Relaxed structures from a DFT study of the reaction O-Si(NCO)3* + H2O → O-Si(NCO)2(OH)* + HNCO (co-reactant's ligand exchange; following O-H* + Si(NCO)4 → O-Si(NCO)3* + HNCO; the grafted Si is bonded to one O of the surface) on α-cristobalite SiO2(101) with 4.9 single silanols per nm²

They can include metastable forms, forms that only their symmetry keeps from distorting, and reference structures, such as a clean host or a free molecule. Many lattices were held, and may come from another functional. Learned potentials proposed many of the starting structures, and made any amorphous part.

A slab (3 C, 15 H, 3 N, 67 O and 33 Si atoms), relaxed in r2SCAN+rVV10 with the first 40 atoms held:
121
Lattice="12.8567 0 0 -2.0524 12.6918 0 0 0 22.5" pbc="T T F"
H 7.08 2.814 6
H 3.353 5.987 6
H -0.375 9.16 6
H 8.755 12.333 6
H 1.73 0.184 6.474
H 10.859 3.357 6.474
H 7.132 6.53 6.474
H 3.405 9.703 6.474
O 5.86 1.102 7.332
O 2.133 4.275 7.332
O 11.262 7.448 7.332
O 7.535 10.621 7.332
Si 6.589 2.542 7.355
Si 2.862 5.715 7.355
Si -0.866 8.888 7.355
Si 8.264 12.061 7.355
Si 2.254 0.295 7.843
O 9.267 0.518 7.774
Si 11.383 3.467 7.843
O 5.539 3.691 7.774
Si 7.656 6.64 7.843
O 1.812 6.864 7.774
Si 3.929 9.813 7.843
O 10.941 10.037 7.774
O 0 2.816 7.898
O 9.129 5.989 7.898
O 5.402 9.162 7.898
O 1.675 12.335 7.898
Si 5.232 0.017 8.345
O 2.383 1.84 8.29
Si 1.505 3.19 8.345
O 11.512 5.013 8.29
Si 10.634 6.363 8.345
O 7.785 8.186 8.29
Si 6.907 9.536 8.345
O 4.058 11.358 8.29
O 7.806 2.577 8.414
O 4.078 5.75 8.414
O 0.351 8.923 8.414
O 9.481 12.096 8.414
Si 1.647 8.065 8.849
Si 10.777 11.24 8.845
Si 9.105 1.719 8.851
O 10.411 2.672 8.866
Si 5.379 4.893 8.855
O 6.682 5.847 8.866
O 2.954 9.016 8.869
O -0.772 12.19 8.868
O 5.26 0.64 9.838
O 1.541 3.822 9.826
O 10.667 7.01 9.822
O 6.965 10.153 9.833
O 8.905 1.142 10.346
O 1.417 7.492 10.343
O 10.54 10.674 10.337
O 5.188 4.33 10.358
O 9.31 5.277 11.233
O 1.822 11.63 11.25
Si 4.651 0.365 11.308
O 0.161 2.121 11.28
Si 0.922 3.551 11.284
Si 10.039 6.723 11.278
O 5.552 8.461 11.255
Si 6.338 9.879 11.29
O -0.118 4.731 11.639
O 5.312 11.077 11.626
O 3.623 1.55 11.693
O 8.992 7.891 11.653
Si 11.084 10.826 11.849
Si 9.43 1.312 11.868
Si 5.715 4.502 11.883
Si 1.953 7.641 11.861
O 10.908 0.67 12.027
O 7.199 3.897 12.049
O 3.429 7.007 11.987
O -0.298 10.174 11.951
O 9.569 2.868 12.284
O 5.801 6.056 12.323
Si 4.949 7.428 12.343
O 2.073 9.196 12.306
Si 1.223 10.568 12.304
O -1.627 12.375 12.305
O 5.823 0.348 12.42
Si 12.438 1.063 12.355
O 2.104 3.582 12.381
Si 8.737 4.253 12.36
O 11.223 6.758 12.379
O 7.494 9.878 12.418
O 8.412 0.522 12.836
Si 3.418 2.724 12.797
O 4.71 3.685 12.847
Si -0.342 5.872 12.767
Si 8.823 9.028 12.804
O 10.084 10.043 12.838
Si 5.103 12.194 12.784
O 0.948 6.849 12.851
O -0.214 1.783 13.812
O 8.876 4.949 13.824
O 5.073 8.195 13.775
O 1.322 11.263 13.762
H 9.77 5.019 14.188
O -0.695 5.175 14.195
O 4.875 11.459 14.213
O 3.156 2.105 14.277
H -0.338 4.292 14.346
H 8.328 7.496 14.347
O 8.72 8.373 14.275
H 5.172 10.541 14.262
H 2.22 1.985 14.474
H 4.592 7.816 14.524
H 12.361 1.255 14.575
Si 1.301 11.188 15.362
O 5.923 1.351 15.594
O 3.044 7.663 15.717
C 5.145 0.511 15.782
C 2.416 8.652 15.776
C -1.358 11.945 15.836
O 10.436 12.445 15.812
N 1.752 9.639 15.89
N -0.292 11.415 15.911
N 2.289 12.345 16.065

A slab (3 C, 15 H, 3 N, 67 O and 33 Si atoms), relaxed in r2SCAN+rVV10 with the first 40 atoms held:
121
Lattice="12.8567 0 0 -2.0524 12.6918 0 0 0 22.5" pbc="T T F"
H 7.08 2.814 6
H 3.353 5.987 6
H -0.375 9.16 6
H 8.755 12.333 6
H 1.73 0.184 6.474
H 10.859 3.357 6.474
H 7.132 6.53 6.474
H 3.405 9.703 6.474
O 5.86 1.102 7.332
O 2.133 4.275 7.332
O 11.262 7.448 7.332
O 7.535 10.621 7.332
Si 6.589 2.542 7.355
Si 2.862 5.715 7.355
Si -0.866 8.888 7.355
Si 8.264 12.061 7.355
Si 2.254 0.295 7.843
O 9.267 0.518 7.774
Si 11.383 3.467 7.843
O 5.539 3.691 7.774
Si 7.656 6.64 7.843
O 1.812 6.864 7.774
Si 3.929 9.813 7.843
O 10.941 10.037 7.774
O 0 2.816 7.898
O 9.129 5.989 7.898
O 5.402 9.162 7.898
O 1.675 12.335 7.898
Si 5.232 0.017 8.345
O 2.383 1.84 8.29
Si 1.505 3.19 8.345
O 11.512 5.013 8.29
Si 10.634 6.363 8.345
O 7.785 8.186 8.29
Si 6.907 9.536 8.345
O 4.058 11.358 8.29
O 7.806 2.577 8.414
O 4.078 5.75 8.414
O 0.351 8.923 8.414
O 9.481 12.096 8.414
Si 9.102 1.719 8.849
Si 5.382 4.895 8.85
Si 1.651 8.064 8.849
O 10.41 2.67 8.867
O 6.683 5.851 8.864
O 2.952 9.022 8.867
Si 10.775 11.239 8.851
O -0.772 12.187 8.869
O 5.244 0.632 9.843
O 1.541 3.791 9.844
O 10.683 7.01 9.82
O 6.95 10.185 9.819
O 8.865 1.143 10.337
O 1.459 7.468 10.339
O 10.531 10.676 10.346
O 5.214 4.334 10.354
O 9.303 5.268 11.202
O 5.495 8.496 11.19
Si 4.626 0.402 11.317
O 0.137 2.104 11.296
Si 0.917 3.525 11.307
Si 10.037 6.71 11.262
Si 6.288 9.909 11.257
O 1.756 11.689 11.301
O -0.11 4.729 11.644
O 8.98 7.877 11.616
O 5.267 11.101 11.618
O 3.633 1.619 11.685
Si 9.41 1.303 11.852
Si 5.734 4.552 11.873
Si 1.962 7.659 11.865
Si 11.044 10.815 11.872
O 10.876 0.639 11.964
O -0.334 10.174 11.99
O 7.203 3.925 12.096
O 3.443 7.064 12.084
O 9.566 2.859 12.267
O 5.854 6.118 12.262
Si 4.98 7.472 12.341
O 2.062 9.228 12.251
Si 1.189 10.58 12.322
O 5.802 0.382 12.425
Si 12.386 1.054 12.37
O 2.074 3.552 12.434
Si 8.758 4.253 12.352
O 11.2 6.741 12.386
O 7.452 9.891 12.381
O -1.686 12.355 12.354
O 8.389 0.534 12.837
Si 3.439 2.769 12.818
O 4.692 3.793 12.836
Si -0.342 5.876 12.763
O 0.929 6.878 12.833
Si 8.754 9.008 12.754
O 10.04 9.991 12.84
Si 5.075 12.215 12.784
O 12.489 1.794 13.811
O 8.982 4.964 13.805
O 5.158 8.208 13.79
O 1.318 11.19 13.817
H 9.882 4.908 14.159
O -0.695 5.2 14.201
H 6.044 8.151 14.178
O 8.405 8.293 14.175
H 4.941 10.527 14.229
O 4.868 11.49 14.22
O 3.277 2.138 14.3
H 8.715 7.386 14.293
H -0.237 4.38 14.422
H 12.394 1.234 14.592
H 4.062 2.188 14.857
Si 1.213 10.837 15.38
O 2.563 7.092 15.528
C 2.093 8.155 15.596
N 1.582 9.235 15.71
C -1.383 11.751 15.801
O 10.466 12.346 15.752
N -0.383 11.102 15.905
O 5.539 1.159 15.976
C 4.932 0.166 16.077
N 2.253 11.847 16.256

A slab (3 C, 15 H, 3 N, 67 O and 33 Si atoms), relaxed in r2SCAN+rVV10 with the first 40 atoms held:
121
Lattice="12.8567 0 0 -2.0524 12.6918 0 0 0 22.5" pbc="T T F"
H 7.08 2.814 6
H 3.353 5.987 6
H -0.375 9.16 6
H 8.755 12.333 6
H 1.73 0.184 6.474
H 10.859 3.357 6.474
H 7.132 6.53 6.474
H 3.405 9.703 6.474
O 5.86 1.102 7.332
O 2.133 4.275 7.332
O 11.262 7.448 7.332
O 7.535 10.621 7.332
Si 6.589 2.542 7.355
Si 2.862 5.715 7.355
Si -0.866 8.888 7.355
Si 8.264 12.061 7.355
Si 2.254 0.295 7.843
O 9.267 0.518 7.774
Si 11.383 3.467 7.843
O 5.539 3.691 7.774
Si 7.656 6.64 7.843
O 1.812 6.864 7.774
Si 3.929 9.813 7.843
O 10.941 10.037 7.774
O 0 2.816 7.898
O 9.129 5.989 7.898
O 5.402 9.162 7.898
O 1.675 12.335 7.898
Si 5.232 0.017 8.345
O 2.383 1.84 8.29
Si 1.505 3.19 8.345
O 11.512 5.013 8.29
Si 10.634 6.363 8.345
O 7.785 8.186 8.29
Si 6.907 9.536 8.345
O 4.058 11.358 8.29
O 7.806 2.577 8.414
O 4.078 5.75 8.414
O 0.351 8.923 8.414
O 9.481 12.096 8.414
Si 9.101 1.719 8.849
O 10.41 2.669 8.867
Si 5.381 4.894 8.853
O 6.683 5.849 8.864
Si 1.649 8.065 8.852
O 2.953 9.019 8.867
Si 10.777 11.24 8.854
O -0.771 12.189 8.867
O 5.248 0.633 9.843
O 1.541 3.808 9.831
O 10.674 7.003 9.824
O 6.964 10.173 9.821
O 8.856 1.144 10.335
O 1.438 7.489 10.349
O 5.203 4.338 10.36
O 10.556 10.696 10.361
O 9.279 5.274 11.217
O 5.495 8.473 11.18
Si 6.285 9.887 11.248
Si 4.618 0.385 11.309
O 0.122 2.113 11.26
Si 0.896 3.538 11.282
Si 10.023 6.713 11.266
O 1.758 11.665 11.27
O -0.141 4.735 11.606
O 8.975 7.89 11.615
O 5.255 11.084 11.573
O 3.622 1.593 11.691
Si 9.39 1.304 11.854
Si 5.701 4.536 11.89
Si 1.931 7.663 11.881
Si 11.036 10.848 11.899
O 10.863 0.658 11.968
O 7.177 3.926 12.114
O 3.418 7.07 12.07
O -0.341 10.222 12.067
O 9.531 2.858 12.278
O 5.808 6.099 12.3
Si 4.955 7.467 12.337
O 2.029 9.225 12.297
Si 1.197 10.602 12.348
O 5.787 0.35 12.431
Si 12.37 1.091 12.362
O 2.06 3.579 12.398
Si 8.732 4.258 12.365
O 11.186 6.742 12.391
O 7.428 9.883 12.392
O -1.706 12.391 12.384
O 8.373 0.507 12.826
Si 3.388 2.753 12.809
O 4.665 3.75 12.841
Si -0.364 5.856 12.753
O 0.912 6.851 12.84
Si 8.744 9.015 12.76
O 10.014 10.018 12.84
Si 5.067 12.178 12.754
O 12.463 1.888 13.775
O 8.96 4.965 13.818
O 5.116 8.232 13.773
O 1.39 11.283 13.803
H 5.029 10.447 14.146
H 9.863 4.912 14.168
O -0.714 5.126 14.165
H 5.948 8.092 14.246
O 8.417 8.297 14.182
O 4.863 11.4 14.168
O 3.085 2.147 14.274
H -0.37 4.229 14.282
H 8.733 7.393 14.301
H 12.524 1.371 14.59
H 3.76 1.623 14.728
Si 1.617 11.437 15.376
N 4.614 0.128 15.693
O 0.096 0.167 16.006
C -0.925 12.302 16.021
C 5.717 0.463 16.065
N 2.285 10.056 16.065
N 0.103 11.695 16.104
O 6.741 0.871 16.424
C 3.265 9.424 16.365
O 4.173 8.772 16.688

A slab (3 C, 15 H, 3 N, 67 O and 33 Si atoms), relaxed in r2SCAN+rVV10 with the first 40 atoms held:
121
Lattice="12.8567 0 0 -2.0524 12.6918 0 0 0 22.5" pbc="T T F"
H 7.08 2.814 6
H 3.353 5.987 6
H -0.375 9.16 6
H 8.755 12.333 6
H 1.73 0.184 6.474
H 10.859 3.357 6.474
H 7.132 6.53 6.474
H 3.405 9.703 6.474
O 5.86 1.102 7.332
O 2.133 4.275 7.332
O 11.262 7.448 7.332
O 7.535 10.621 7.332
Si 6.589 2.542 7.355
Si 2.862 5.715 7.355
Si -0.866 8.888 7.355
Si 8.264 12.061 7.355
Si 2.254 0.294 7.843
O 9.266 0.518 7.774
Si 11.383 3.467 7.843
O 5.539 3.691 7.774
Si 7.656 6.64 7.843
O 1.812 6.864 7.774
Si 3.929 9.813 7.843
O 10.942 10.037 7.774
O 0 2.816 7.898
O 9.129 5.989 7.898
O 5.402 9.162 7.898
O 1.675 12.335 7.898
Si 5.232 0.017 8.345
O 2.383 1.84 8.29
Si 1.505 3.19 8.345
O 11.512 5.013 8.29
Si 10.634 6.363 8.345
O 7.785 8.186 8.29
Si 6.907 9.536 8.345
O 4.058 11.358 8.29
O 7.806 2.577 8.414
O 4.078 5.75 8.414
O 0.351 8.923 8.414
O 9.48 12.096 8.414
Si 1.653 8.063 8.846
Si 10.775 11.239 8.845
Si 9.107 1.717 8.854
O 10.408 2.676 8.865
Si 5.38 4.893 8.852
O 6.681 5.85 8.865
O 2.949 9.026 8.868
O -0.772 12.187 8.869
O 5.24 0.643 9.838
O 1.534 3.834 9.824
O 10.65 7.01 9.826
O 6.932 10.204 9.811
O 8.935 1.122 10.345
O 1.484 7.435 10.327
O 10.536 10.657 10.33
O 5.201 4.321 10.352
O 5.482 8.545 11.213
Si 4.624 0.466 11.319
O 0.104 2.183 11.269
Si 0.886 3.601 11.279
O 9.248 5.361 11.296
Si 10.014 6.785 11.292
Si 6.272 9.959 11.256
O 1.727 11.773 11.351
O -0.116 4.823 11.622
O 9.004 7.993 11.645
O 5.253 11.157 11.615
O 3.641 1.7 11.66
Si 1.989 7.685 11.843
Si 11.078 10.86 11.837
Si 9.439 1.342 11.872
Si 5.727 4.559 11.868
O -0.318 10.181 11.975
O 10.912 0.718 12.107
O 7.181 3.909 12.096
O 3.458 7.088 12.127
O 2.103 9.271 12.127
O 9.571 2.912 12.214
O 5.87 6.132 12.206
O -1.601 12.422 12.209
Si 5.008 7.486 12.349
Si 1.204 10.592 12.305
O 5.805 0.46 12.419
Si 12.455 1.098 12.37
O 2.048 3.63 12.402
Si 8.725 4.277 12.391
O 11.204 6.824 12.392
O 7.442 9.969 12.369
O 8.394 0.579 12.838
Si 3.404 2.839 12.792
Si -0.34 5.958 12.757
O 0.936 6.961 12.84
Si 8.765 9.137 12.772
O 10.058 10.115 12.849
Si 5.068 12.274 12.781
O 4.667 3.843 12.857
O 5.233 8.168 13.814
O -0.187 1.716 13.86
O 8.89 4.871 13.888
O 1.332 11.073 13.852
H 0.712 1.683 14.212
O 3.092 2.195 14.249
H 9.788 4.949 14.235
O -0.673 5.283 14.199
H 6.125 8.096 14.184
O 8.404 8.508 14.221
O 4.815 11.568 14.219
H 4.958 10.616 14.279
H -0.185 4.493 14.452
H 9.128 8.18 14.768
H 3.82 2.051 14.867
N 2.532 9.124 15.344
Si 1.427 10.395 15.307
C 2.739 7.944 15.475
O 2.988 6.815 15.602
O 10.961 8.291 15.612
C -1 9.042 15.667
N -0.106 9.831 15.78
C 4.447 0.004 16.298
O 4.895 1.083 16.27
N 1.911 11.599 16.401

A slab (3 C, 15 H, 3 N, 67 O and 33 Si atoms), relaxed in r2SCAN+rVV10 with the first 40 atoms held:
121
Lattice="12.8567 0 0 -2.0524 12.6918 0 0 0 25" pbc="T T F"
H 7.08 2.814 6
H 3.353 5.987 6
H -0.375 9.16 6
H 8.755 12.333 6
H 1.73 0.184 6.474
H 10.859 3.357 6.474
H 7.132 6.53 6.474
H 3.405 9.703 6.474
O 5.86 1.102 7.332
O 2.133 4.275 7.332
O 11.262 7.448 7.332
O 7.535 10.621 7.332
Si 6.589 2.542 7.355
Si 2.862 5.715 7.355
Si -0.866 8.888 7.355
Si 8.264 12.061 7.355
Si 2.254 0.295 7.843
O 9.267 0.518 7.774
Si 11.383 3.467 7.843
O 5.539 3.691 7.774
Si 7.656 6.64 7.843
O 1.812 6.864 7.774
Si 3.929 9.813 7.843
O 10.941 10.037 7.774
O 0 2.816 7.898
O 9.129 5.989 7.898
O 5.402 9.162 7.898
O 1.675 12.335 7.898
Si 5.232 0.017 8.345
O 2.383 1.84 8.29
Si 1.505 3.19 8.345
O 11.512 5.013 8.29
Si 10.634 6.363 8.345
O 7.785 8.186 8.29
Si 6.907 9.536 8.345
O 4.058 11.358 8.29
O 7.806 2.577 8.414
O 4.078 5.75 8.414
O 0.351 8.923 8.414
O 9.481 12.096 8.414
Si 1.648 8.065 8.849
Si 10.777 11.24 8.845
Si 9.105 1.719 8.852
O 10.411 2.672 8.866
Si 5.379 4.892 8.855
O 6.682 5.847 8.866
O 2.955 9.017 8.87
O -0.772 12.19 8.869
O 5.259 0.64 9.839
O 1.541 3.82 9.826
O 10.666 7.009 9.823
O 6.964 10.151 9.834
O 8.905 1.143 10.345
O 1.416 7.491 10.343
O 10.541 10.673 10.337
O 5.186 4.329 10.357
O 9.308 5.274 11.233
O 1.82 11.628 11.248
Si 4.649 0.364 11.308
O 0.16 2.118 11.279
Si 0.921 3.549 11.284
Si 10.037 6.72 11.277
O 5.548 8.459 11.255
Si 6.335 9.876 11.291
O -0.12 4.729 11.636
O 5.309 11.074 11.625
O 3.62 1.547 11.694
O 8.989 7.888 11.653
Si 11.083 10.825 11.849
Si 9.428 1.311 11.869
Si 5.713 4.5 11.883
Si 1.95 7.64 11.861
O 10.906 0.67 12.027
O 7.196 3.895 12.046
O 3.426 7.004 11.987
O -0.299 10.173 11.955
O 9.566 2.867 12.287
O 5.798 6.055 12.323
Si 4.946 7.426 12.343
O 2.071 9.195 12.306
Si 1.222 10.567 12.305
O -1.629 12.374 12.305
O 5.821 0.345 12.419
Si 12.435 1.062 12.355
O 2.101 3.579 12.382
Si 8.734 4.251 12.36
O 11.22 6.754 12.38
O 7.491 9.874 12.42
O 8.409 0.519 12.835
Si 3.415 2.722 12.798
O 4.707 3.683 12.846
Si -0.345 5.869 12.766
O 0.945 6.846 12.849
Si 8.821 9.025 12.804
O 10.081 10.041 12.836
Si 5.1 12.191 12.784
O -0.216 1.783 13.812
O 8.87 4.95 13.823
O 5.068 8.194 13.775
O 1.325 11.264 13.761
H 9.762 5.019 14.189
O -0.695 5.168 14.192
O 4.875 11.456 14.213
O 3.156 2.104 14.278
H -0.345 4.281 14.336
H 8.323 7.496 14.348
O 8.718 8.371 14.276
H 5.16 10.534 14.256
H 2.22 1.981 14.476
H 4.587 7.815 14.523
H 12.359 1.255 14.575
Si 1.306 11.194 15.361
O 5.932 1.357 15.6
O 3.04 7.668 15.726
C 5.155 0.515 15.783
C 2.413 8.657 15.783
C -1.355 11.954 15.836
O 10.438 12.45 15.813
N 1.749 9.644 15.894
N -0.285 11.431 15.911
N 2.301 12.346 16.059

A slab (3 C, 17 H, 3 N, 68 O and 33 Si atoms), relaxed in r2SCAN+rVV10 with the first 40 atoms held:
124
Lattice="12.8567 0 0 -2.0524 12.6918 0 0 0 25" pbc="T T F"
H 7.08 2.814 6
H 3.353 5.987 6
H -0.375 9.16 6
H 8.755 12.333 6
H 1.73 0.184 6.474
H 10.859 3.357 6.474
H 7.132 6.53 6.474
H 3.405 9.703 6.474
O 5.86 1.102 7.332
O 2.133 4.275 7.332
O 11.262 7.448 7.332
O 7.535 10.621 7.332
Si 6.589 2.542 7.355
Si 2.862 5.715 7.355
Si -0.866 8.888 7.355
Si 8.264 12.061 7.355
Si 2.254 0.295 7.843
O 9.267 0.518 7.774
Si 11.383 3.467 7.843
O 5.539 3.691 7.774
Si 7.656 6.64 7.843
O 1.812 6.864 7.774
Si 3.929 9.813 7.843
O 10.941 10.037 7.774
O 0 2.816 7.898
O 9.129 5.989 7.898
O 5.402 9.162 7.898
O 1.675 12.335 7.898
Si 5.232 0.017 8.345
O 2.383 1.84 8.29
Si 1.505 3.19 8.345
O 11.512 5.013 8.29
Si 10.634 6.363 8.345
O 7.785 8.186 8.29
Si 6.907 9.536 8.345
O 4.058 11.358 8.29
O 7.806 2.577 8.414
O 4.078 5.75 8.414
O 0.351 8.923 8.414
O 9.481 12.096 8.414
Si 9.105 1.718 8.847
Si 10.776 11.24 8.843
O 10.41 2.672 8.866
Si 5.379 4.893 8.855
O 6.682 5.848 8.866
Si 1.647 8.063 8.851
O 2.953 9.016 8.868
O -0.772 12.19 8.868
O 5.28 0.669 9.823
O 1.557 3.803 9.837
O 10.656 7 9.828
O 6.932 10.153 9.839
O 8.913 1.112 10.331
O 1.418 7.479 10.34
O 10.529 10.675 10.331
O 5.193 4.329 10.358
O 1.875 11.598 11.168
Si 4.653 0.352 11.272
O 0.152 2.113 11.279
Si 0.929 3.534 11.293
O 9.307 5.294 11.278
Si 10.046 6.733 11.298
O 5.57 8.441 11.285
Si 6.342 9.863 11.312
O -0.09 4.728 11.646
O 3.596 1.509 11.668
O 9.021 7.914 11.684
O 5.299 11.042 11.698
Si 9.455 1.301 11.843
Si -1.74 10.82 11.827
Si 5.732 4.487 11.88
Si 1.967 7.63 11.855
O -0.262 10.175 11.869
O 10.921 0.64 12.023
O 7.211 3.869 12.036
O 3.439 6.984 11.97
O 9.599 2.858 12.225
Si 1.254 10.562 12.248
O 2.098 9.188 12.279
O -1.595 12.369 12.287
O 5.824 0.381 12.39
Si 12.45 1.042 12.352
O 2.1 3.524 12.415
Si 8.748 4.23 12.371
O 5.794 6.029 12.352
O 11.245 6.753 12.385
Si 4.952 7.407 12.368
O 7.517 9.901 12.416
O 8.425 0.529 12.822
Si 3.436 2.685 12.77
O 4.729 3.636 12.825
Si -0.324 5.866 12.779
Si 8.84 9.058 12.828
O 10.14 10.035 12.834
Si 5.1 12.232 12.768
O 0.965 6.846 12.856
O 1.385 11.327 13.662
O -0.204 1.758 13.81
O 5.037 8.196 13.784
O 8.862 4.816 13.873
H 9.739 5.023 14.219
O -0.658 5.151 14.2
O 3.263 2.029 14.267
H -0.351 4.243 14.308
O 8.606 8.466 14.302
O 4.798 11.634 14.263
H 2.344 1.867 14.513
H 5.138 10.751 14.456
H 12.383 1.259 14.596
H 4.722 7.782 14.597
H 9.402 8.21 14.792
H 4.22 0.661 15.049
N 0.013 9.757 15.119
H 3.343 12.272 15.109
C -0.811 8.911 15.231
O 11.232 8.057 15.324
Si 1.19 11.085 15.262
O 2.476 12.534 15.502
C 2.872 9.071 16.129
N 2.367 10.157 16.122
N 0.105 12.171 16.074
C -1.054 12.466 16.112
O 12.738 0.137 16.178
O 3.421 8.035 16.184

A slab (3 C, 17 H, 3 N, 68 O and 33 Si atoms), relaxed in r2SCAN+rVV10 with the first 40 atoms held:
124
Lattice="12.8567 0 0 -2.0524 12.6918 0 0 0 25" pbc="T T F"
H 7.08 2.814 6
H 3.353 5.987 6
H -0.375 9.16 6
H 8.755 12.333 6
H 1.73 0.184 6.474
H 10.859 3.357 6.474
H 7.132 6.53 6.474
H 3.405 9.703 6.474
O 5.86 1.102 7.332
O 2.133 4.275 7.332
O 11.262 7.448 7.332
O 7.535 10.621 7.332
Si 6.589 2.542 7.355
Si 2.862 5.715 7.355
Si -0.866 8.888 7.355
Si 8.264 12.061 7.355
Si 2.254 0.295 7.843
O 9.267 0.518 7.774
Si 11.383 3.467 7.843
O 5.539 3.691 7.774
Si 7.656 6.64 7.843
O 1.812 6.864 7.774
Si 3.929 9.813 7.843
O 10.941 10.037 7.774
O 0 2.816 7.898
O 9.129 5.989 7.898
O 5.402 9.162 7.898
O 1.675 12.335 7.898
Si 5.232 0.017 8.345
O 2.383 1.84 8.29
Si 1.505 3.19 8.345
O 11.512 5.013 8.29
Si 10.634 6.363 8.345
O 7.785 8.186 8.29
Si 6.907 9.536 8.345
O 4.058 11.358 8.29
O 7.806 2.577 8.414
O 4.078 5.75 8.414
O 0.351 8.923 8.414
O 9.481 12.096 8.414
Si 9.108 1.72 8.847
Si 1.648 8.064 8.848
Si 10.775 11.239 8.841
O 10.41 2.676 8.865
Si 5.378 4.891 8.852
O 6.68 5.847 8.867
O 2.953 9.019 8.869
O -0.772 12.188 8.869
O 5.282 0.655 9.83
O 1.562 3.818 9.831
O 10.657 7.008 9.826
O 6.913 10.15 9.841
O 8.941 1.117 10.333
O 5.187 4.294 10.34
O 1.427 7.48 10.337
O 10.526 10.66 10.323
O 1.939 11.588 11.25
Si 4.701 0.351 11.299
O 0.226 2.099 11.284
Si 0.968 3.535 11.298
O 9.352 5.306 11.31
Si 10.09 6.743 11.314
O 5.65 8.467 11.406
Si 6.391 9.903 11.351
O 3.627 1.492 11.699
O -0.074 4.698 11.682
O 9.068 7.91 11.739
Si 9.517 1.316 11.833
Si 5.776 4.445 11.843
Si 2.025 7.604 11.835
O -0.219 10.138 11.786
Si -1.696 10.796 11.799
O 5.354 11.075 11.76
O 7.254 3.812 11.948
O 3.504 6.969 11.89
O 10.983 0.645 11.996
O 9.668 2.874 12.211
O -1.531 12.345 12.248
Si 12.515 1.017 12.338
O 5.863 5.99 12.289
O 2.142 9.157 12.294
Si 1.273 10.513 12.251
O 5.878 0.405 12.406
O 2.16 3.551 12.397
Si 8.767 4.214 12.356
O 11.317 6.774 12.369
Si 5.003 7.354 12.38
O 7.626 9.992 12.385
O 8.497 0.566 12.831
Si 3.475 2.691 12.777
O 4.788 3.614 12.826
Si -0.273 5.869 12.785
O 1.046 6.807 12.843
Si 8.894 9.086 12.843
O 10.222 10.024 12.847
Si 5.163 12.278 12.821
O 1.227 11.177 13.723
O -0.128 1.693 13.816
O 8.764 4.768 13.872
O 5.016 7.976 13.875
O -0.622 5.224 14.233
H 9.565 5.151 14.245
O 3.256 2.063 14.281
O 8.669 8.46 14.304
O 4.97 11.689 14.324
H -0.3 4.334 14.408
H 2.323 1.984 14.516
H 12.46 1.147 14.569
H 4.591 7.479 14.583
H 8.068 8.946 14.897
H 4.248 12.081 14.852
H 4.332 0.762 15.162
H 6.183 10.64 15.271
Si 1.564 11.366 15.276
O 2.596 12.595 15.509
O 2.691 7.67 15.664
C 2.476 8.812 15.767
N 6.666 9.933 15.842
N 2.29 9.989 15.934
O 10.702 12.395 15.919
C -1.041 12.032 15.969
N 0.094 11.67 16.087
C 6.013 9.062 16.381
O 5.491 8.18 16.939

A slab (3 C, 17 H, 3 N, 68 O and 33 Si atoms), relaxed in r2SCAN+rVV10 with the first 40 atoms held:
124
Lattice="12.8567 0 0 -2.0524 12.6918 0 0 0 25" pbc="T T F"
H 7.08 2.814 6
H 3.353 5.987 6
H -0.375 9.16 6
H 8.755 12.333 6
H 1.73 0.184 6.474
H 10.859 3.357 6.474
H 7.132 6.53 6.474
H 3.405 9.703 6.474
O 5.86 1.102 7.332
O 2.133 4.275 7.332
O 11.262 7.448 7.332
O 7.535 10.621 7.332
Si 6.589 2.542 7.355
Si 2.862 5.715 7.355
Si -0.866 8.888 7.355
Si 8.264 12.061 7.355
Si 2.254 0.295 7.843
O 9.267 0.518 7.774
Si 11.383 3.467 7.843
O 5.539 3.691 7.774
Si 7.656 6.64 7.843
O 1.812 6.864 7.774
Si 3.929 9.813 7.843
O 10.941 10.037 7.774
O 0 2.816 7.898
O 9.129 5.989 7.898
O 5.402 9.162 7.898
O 1.675 12.335 7.898
Si 5.232 0.017 8.345
O 2.383 1.84 8.29
Si 1.505 3.19 8.345
O 11.512 5.013 8.29
Si 10.634 6.363 8.345
O 7.785 8.186 8.29
Si 6.907 9.536 8.345
O 4.058 11.358 8.29
O 7.806 2.577 8.414
O 4.078 5.75 8.414
O 0.351 8.923 8.414
O 9.481 12.096 8.414
Si 9.106 1.722 8.844
Si 10.777 11.24 8.845
O 10.41 2.675 8.865
Si 5.376 4.888 8.851
O 6.679 5.846 8.865
Si 1.652 8.064 8.851
O 2.952 9.024 8.868
O -0.77 12.188 8.87
O 5.26 0.647 9.832
O 1.562 3.847 9.815
O 10.673 6.998 9.831
O 6.9 10.166 9.837
O 8.92 1.134 10.334
O 5.176 4.265 10.326
O 1.471 7.484 10.35
O 10.541 10.671 10.338
O 0.198 2.115 11.212
Si 4.676 0.398 11.313
Si 0.951 3.549 11.27
O 9.267 5.322 11.262
Si 10.053 6.735 11.297
O 5.564 8.48 11.338
Si 6.342 9.895 11.329
O 1.888 11.645 11.319
O -0.111 4.709 11.643
O 3.626 1.559 11.691
O 9.055 7.939 11.68
Si 9.502 1.347 11.828
Si 5.743 4.448 11.834
Si -1.729 10.831 11.833
O 5.317 11.076 11.765
Si 2.017 7.644 11.866
O -0.254 10.172 11.898
O 10.966 0.689 11.978
O 7.213 3.792 11.975
O 3.485 7.013 12.043
O 9.652 2.908 12.211
O 5.89 6.011 12.184
Si 12.497 1.07 12.319
Si 8.723 4.232 12.334
O 2.122 9.203 12.295
Si 1.253 10.557 12.319
O -1.573 12.382 12.273
O 5.885 0.443 12.385
O 2.122 3.579 12.377
O 11.24 6.707 12.4
Si 5.033 7.361 12.394
O 7.564 9.946 12.381
O 8.483 0.6 12.832
Si 3.434 2.728 12.806
O 4.733 3.685 12.84
Si -0.288 5.859 12.763
O 0.978 6.865 12.837
Si 8.862 9.086 12.816
Si 5.157 12.306 12.793
O 10.168 10.045 12.864
O -0.118 1.697 13.805
O 8.759 4.83 13.839
O 1.281 11.19 13.815
O 5.298 7.834 13.91
H 12.423 2.591 13.99
O -0.501 5.086 14.182
H 9.611 5.092 14.203
O 3.215 2.104 14.288
O 8.687 8.462 14.296
O 4.966 11.696 14.301
H 4.654 8.405 14.392
H 2.31 1.829 14.479
H 7.835 8.047 14.479
H 4.132 10.301 14.931
H -0.268 5.589 14.973
H 5.002 12.337 15.023
O 3.703 9.487 15.276
Si 0.658 11.118 15.289
N -0.825 11.907 15.372
C 10.829 11.891 15.409
O 9.668 11.934 15.455
N 0.443 9.516 15.788
C 0.322 8.337 15.901
O 0.195 7.182 16.061
H 4.007 9.407 16.186
N 1.703 11.901 16.37
C 2.755 12.47 16.447
O 5.832 0.323 16.597
